Calculated properties

Hf<sub>3</sub>Pd<sub>4</sub>Bi<sub>2</sub>Sb<sub>2</sub> (I-42m)
functional: r²SCAN
Sb c-axis RMS displacement at 298 K: 0.085 angstrom
rms displacement of Sb perpendicular to c at 298 K: 0.072 angstrom

CdO (P3m1)
functional: r²SCAN
Cd c-axis RMS displacement at 298 K: 0.136 angstrom
rms displacement of Cd perpendicular to c at 298 K: 0.125 angstrom
O c-axis RMS displacement at 298 K: 0.133 angstrom
rms displacement of O perpendicular to c at 298 K: 0.123 angstrom